{"formula": "InGaZnO4", "sg": "P2/m", "case": "Si on Ga's site next to Si on Ga's site, Ga and Zn ordered in rows, charge +2, Ci but nearly C2h symmetry", "xc": "RPBE at r²SCAN's lattice", "mean distance from Si to 4 O neighbours (for the other of the defect's two Si) [Å]": 1.658, "mean distance from Si to 4 O neighbours (for one of the defect's two Si) [Å]": 1.658}
{"formula": "cubic Y₂O₃", "sg": "No. 206", "case": "(Si_Y + V_Y) complex, charge -2, C1 symmetry", "xc": "PBEsol at r²SCAN's lattice", "mean distance from Si to 4 O neighbours (for the defect's Si) [Å]": 1.691}